DFT results

formula & system & functional & remark & result \\
\hline
zinc-blende ZnS(110) at full H$_{2}$S coverage (one per top Zn), one third dissociatively adsorbed as SH and H & reaction S-H* + SiH3(NiPr2) → S-SiH3* + HNiPr2 (first ligand exchange), 1.22 nm² cell & r²SCAN+rVV10 & the reference surface relaxed to a lower form & TS distance between the H and N atoms that become bonded 1.69 Å; TS distance between the Si and S atoms that become bonded 3.74 Å; d(S–H) at the TS (bond cleaved) 1.46 Å; d(Si–N) at the TS (bond cleaved) 1.77 Å; lower bound on the imaginary vibrational wavenumber of the transition state 129 1/cm \\
clean monoclinic HfO$_{2}$(001) slab & surface Hf atom (bonded to 5 O, and to F of the adsorbate; 0.9 Å below the adsorbate-free surface's top heavy atom; one of 2 alike) beside reacted F2 (split into 2 × F (on Hf)), coverage 0.95 per nm² & r²SCAN ΔSCF on r²SCAN+rVV10 geometries & its lab check passed, but had no case like this; the surface is metastable, as it has a lower form; other products may be lower; less sure for a transition metal in a compound & Hf 4f7/2 binding energy shift relative to the substrate peak 0.36 eV; Hf 4f7/2 initial-state shift vs. the substrate line 0.13 eV; final-state (screening) contribution to the Hf 4f7/2 binding energy shift from the substrate line 0.23 eV \\
intergranular diffusion of Hf along the Σ5 (210)[001] symmetrical tilt boundary in fcc Cu & - & RPBE & the same calculation in r2SCAN missed its lab check & energy penalty for substitutional occupancy by Hf relative to its most stable state there 0.19 eV; energy of the Hf_Cu–V_Cu pair relative to the most stable Hf state there 0.00 eV; E(Hf interstitial or interstitialcy) − E(most stable Hf state there) 0.26 eV \\
ZnF$_{2}$(110) facet & ligand transfer F* + SiCl(CH3)3 → Cl* + SiF(CH3)3, which hands Cl to a top Zn atom (originally bonded to 5 F), 1.65 nm² cell & RPBE//r²SCAN+rVV10 & not checked against measurements & energy of the lowest-energy bound state located relative to the separated reactants -0.43 eV; reaction energy from the deepest bound state found to the separated products -0.02 eV \\
beta-gallium oxide & Mo at the Ga position, charge +2, spin 1/2, on the Ga site with 6 O at a mean 2.00 Å, about Cs symmetry, nucleus: Mo with 6 O at 1.90 to 2.09 Å, part of the defect and with the most spin & HSE06 & not checked against measurements & ⁹⁵Mo quadrupolar coupling constant C$_{Q}$ -4.17 MHz; EFG asymmetry parameter η 0.64 \\
OH-terminated α-cristobalite SiO$_{2}$(101) with 4.9 OH nm⁻² as single silanols & reaction O-Sn(tBu)(NMe2)2* + NH3 → O-Sn(tBu)(NH2)(NMe2)* + HNMe2 (co-reactant's ligand exchange; following O-H* + Sn(tBu)(NMe2)3 → O-Sn(tBu)(NMe2)2* + HNMe2; the grafted Sn is bonded to one O of the surface), 1.63 nm² cell & r²SCAN+rVV10 & - & length of the newly formed Sn–N bond in the product 2.05 Å; length of the newly formed H–O bond in the product 0.99 Å \\
Ir(111) slab with a p(2×2) array of O adatoms in threefold fcc positions (¼ monolayer) & O atom (bonded to C, and to Ir of the surface) of intact adsorbed Co(CO)3(NO), coverage 0.98 per nm² & r²SCAN+rVV10 & partly dissociated, with a bond stretched by over 18%; at best metastable, as a reacted form is lower & d(O–C) 1.24 Å; O–Ir bond length to the surface 2.23 Å; perpendicular height above the outermost heavy atom of the adsorbate-free substrate 0.9 Å \\
zinc-blende gallium arsenide & complex formed by As on the Ga site and Ga on the As site, charge +1, spin 1/2, about Cs symmetry, nucleus: Ga with 1 Ga at 2.39 Å and 3 As at 2.45 to 2.47 Å, 2.39 Å from the atom with the most spin & HSE06 & probably depends on the cell's size; sensitive to the k-mesh; rough, as it's sensitive to the k-mesh; the isotropic part lacks core polarization & ⁶⁹Ga isotropic hyperfine coupling -56.5 MHz; anisotropic part (A∥ − a$_{iso}$)/2 of the ⁶⁹Ga hyperfine interaction -0.77 MHz \\
SiH$_{4}$ adsorbed on Si-terminated CoSi$_{2}$(111) precovered with 5.4 Co per nm² & 1.12 nm² cell & optB88-vdW//rev-vdW-DF2 & the same calculation in rev-vdW-DF2 missed its lab check on clean surfaces; an adsorbed state may be short-lived; it may split as it lands & ΔE$_{ads}$ (negative for stable adsorption) -1.67 eV \\
Si-H bond of Si(SiH$_{3}$)$_{2}$(OH)-H, a cluster model of Si, cleaved in water by OH⁻ with N(CH$_{3}$)$_{4}$⁺ & 3 further explicit waters, etchant at 1 mol/L, its parts already together, associative path & ωB97M-V/SMD//B3LYP-D4 & this method missed its lab check & electronic energy of the pre-reaction complex with respect to the separated reactants -89.3 kJ mol⁻¹; E$_{elec}$ rel. to isolated reactants (TS1, Si-O formation/H transfer) -30.6 kJ mol⁻¹; first-intermediate (adduct) electronic energy relative to the free reactants -61.9 kJ mol⁻¹; E$_{elec}$ rel. to isolated reactants (2nd intermediate, bond broken, new group on centre) -35.7 kJ mol⁻¹; electronic energy of the third transition state (hydrogen transfer) with respect to the separated reactants -32.0 kJ mol⁻¹; electronic energy ΔE of the product complex referenced to the free reactants -132.9 kJ mol⁻¹ \\
zinc blende GaN co-doped with 4.17% Sr and 4.17% Ti on the cation sites & stress-free, one quasi-random Ga44Sr2Ti2N48 cell & r²SCAN+rVV10 & not checked against measurements & ΔE vs. wurtzite (B4) 35.2 meV per formula unit \\
amorphous In-Ga-Zn oxide (In:Ga:Zn = 1:4:1) & Ga atom (bonded to 4 O; 3.29 Å from the defect) at interstitial H (charge +1; as a hydroxyl; nearest metals Ga at 2.3 Å, Ga at 2.6 Å, In at 2.7 Å, Zn at 3.0 Å and Ga at 3.2 Å) & r2SCAN & not checked against measurements; a learned potential made the glass; without the cell's charged background, about 0.2 eV higher per unit of positive charge; with the core hole its sign may differ & initial-state ΔBE(Ga 1s) vs. the Ga mean in the defect-free film 0.19 eV; defect-induced initial-state shift in the Ga 1s binding energy of the same atom 0.16 eV \\